Q: What does r²SCAN give for Au₅AgCu₆ (C2/m, no. 12)?
A: The ΔEf is -0.03 eV/atom.